Compound; Symmetry; System; Theory; Remark; Result
Ba5In2Sn; Fmmm; Zn substituting for Sn, 1 in 4; r²SCAN; -; density of states within about 0.4 eV of the Fermi energy 1.000 states/eV per atom
ScNiZnAl; Imm2; -; GGA-PBEsol; -; "density of states within about 0.4 eV of the Fermi energy 0.459 states/eV per atom; shear modulus (VRH average) 50.83 GPa; E_Hill 133.6 GPa; ν (Hill average) 0.314; polycrystalline longitudinal sound velocity 5.766 km/s; transverse acoustic velocity vT in polycrystalline form 3.001 km/s"
Zr10Si7; P-31m; W substituting for Zr (site 1 of 3), 1 in 30; r²SCAN+rVV10; -; density of states within about 0.4 eV of the Fermi energy 0.504 states/eV per atom
MgSn4Se5; C2/m; -; r²SCAN+rVV10; -; density of states within about 0.4 eV of the Fermi energy 0.052 states/eV per atom
BaV2P2; I4/mmm; C_{P} defect, 1 of 10 replaced; MVS; -; density of states within about 0.4 eV of the Fermi energy 0.649 states/eV per atom
hexagonal Ti5Si3; -; -; r²SCAN+SOC; -; density of states within about 0.4 eV of the Fermi energy 0.638 states/eV per atom
Zr5Te6; P-3m1; Sb_{Zr} defect (site 1 of 4), 1 of 15 replaced; r²SCAN+SOC; -; density of states within about 0.4 eV of the Fermi energy 0.616 states/eV per atom
ZrTi5C6; P4/mmm; neutral Zr vacancy, 48-atom cell; r²SCAN+D3(BJ); -; density of states within about 0.4 eV of the Fermi energy 0.193 states/eV per atom
La8Bi2AsP3Te2; C2/m; -; r²SCAN; -; "density of states within about 0.4 eV of the Fermi energy 0.334 states/eV per atom; ΔE_mix vs. P2/m La4BiAs2Te and P2/m La4BiP2Te 0.552 meV per atom"
La12InSn3; P4/mmm; -; GGA-PBEsol; -; density of states within about 0.4 eV of the Fermi energy 1.183 states/eV per atom
Nb5Si3; Fmmm; Ti_{Nb} defect (11-fold site), 1 of 20 replaced; r²SCAN; -; density of states within about 0.4 eV of the Fermi energy 0.369 states/eV per atom
SrLa4; I4/mmm; Y_{Sr} defect, 1 of 5 replaced; HSEsol; -; density of states within about 0.4 eV of the Fermi energy 1.210 states/eV per atom
MoRu2Ni; P4/mmm; -; r²SCAN; -; density of states within about 0.4 eV of the Fermi energy 0.768 states/eV per atom
TiV8Mo3; P3m1; Pb_{Mo} defect (next to 3 Mo, 1 Ti and 12 V), 1 of 9 replaced; rev-vdW-DF2; -; density of states within about 0.4 eV of the Fermi energy 0.941 states/eV per atom
Nb8CN3; P-3m1; O_{N} defect (site 2 of 2), 1 of 12 replaced; HSE; -; density of states within about 0.4 eV of the Fermi energy 0.340 states/eV per atom
Yb5Si3; P6_3/mcm; -; GGA-PBEsol; -; "density of states within about 0.4 eV of the Fermi energy 7.150 states/eV per atom; shear modulus (VRH average) 30.99 GPa; E_Hill 77.49 GPa; C11 112.1 GPa; C12 36.63 GPa; C13 23.58 GPa"
Cs2TaClBr5; I4mm; Te_{Cl} defect, 1 of 4 replaced; GGA-PBEsol; -; density of states within about 0.4 eV of the Fermi energy 0.668 states/eV per atom
Sc3CAs; Cmcm; neutral V_{As} defect, cell size N_atoms = 30; r²SCAN+SOC; -; density of states within about 0.4 eV of the Fermi energy 0.737 states/eV per atom
TiMo3Ga2C2; P3m1; Nb_{Mo} defect (site 2 of 3), 1 of 12 replaced; GGA-PBEsol; -; density of states within about 0.4 eV of the Fermi energy 0.494 states/eV per atom
ordered Ti2CGe0.5Sn0.5; P-6m2; In_{Sn} defect, 1 of 4 replaced; r²SCAN+SOC; -; density of states within about 0.4 eV of the Fermi energy 0.406 states/eV per atom
Ti2AgAl3; R-3m; Sn substituting for Al, 1 in 12; PBEsol+SOC; -; "density of states within about 0.4 eV of the Fermi energy 0.863 states/eV per atom; total spin magnetic moment of the cell 0.026 Bohr magnetons; max. atomic spin moment ms 0.006 Bohr magnetons"
PbSi3C2Ge2; Fmm2; -; GGA-PBEsol; -; density of states within about 0.4 eV of the Fermi energy 0.279 states/eV per atom
Ca4Zn3In; Fmmm; -; N12; -; density of states within about 0.4 eV of the Fermi energy 0.624 states/eV per atom
Ti4Ir3; P6_3/m; -; r²SCAN+SOC; -; density of states within about 0.4 eV of the Fermi energy 0.598 states/eV per atom
V8Ga2C3N3; P-3m1; B_{C} defect (site 1 of 2), dopant: B, 16.7%; GGA-PBEsol; -; density of states within about 0.4 eV of the Fermi energy 0.600 states/eV per atom
SrScSb; P4/nmm; -; MS-B86bl; -; density of states within about 0.4 eV of the Fermi energy 0.985 states/eV per atom
SnPtS2Te2; Pm; Br_{Te} defect (next to 1 Pt and 2 Sn), 1 of 8 replaced; rVV10; -; density of states within about 0.4 eV of the Fermi energy 0.329 states/eV per atom
ZrIr2Pd; P4/mmm; neutral Ir_{Zr} defect, cell size N_atoms = 32; r²SCAN; -; density of states within about 0.4 eV of the Fermi energy 0.840 states/eV per atom
MgVCo2; P4/mmm; neutral Co-on-V antisite, 32-atom cell; LDA (VWN); -; "density of states within about 0.4 eV of the Fermi energy 1.064 states/eV per atom; spin polarization around the Fermi energy -5.05 %; total spin magnetic moment of the cell 7.533 Bohr magnetons; max. atomic spin moment ms 1.490 Bohr magnetons"
MgSc4AgZn2; R-3m; Hg_{Ag} defect, dopant: Hg, 14.3%; r²SCAN; -; density of states within about 0.4 eV of the Fermi energy 0.768 states/eV per atom
Ba2FeTaO6; P4/mmm; -; r²SCAN; not the ground state; "density of states within about 0.4 eV of the Fermi energy 0.136 states/eV per atom; spin polarization around the Fermi energy -64.33 %; max. atomic spin moment ms 3.928 Bohr magnetons"
Zr3NbCo8; R3m; Ta substituting for Zr (next to 12 Co, 1 Nb and 3 Zr), 11.1% Ta; HSE; doubtful: the cells may differ in a second way, such as a distortion that only some of them made, so their differences needn't come from the stated change; density of states within about 0.4 eV of the Fermi energy 0.787 states/eV per atom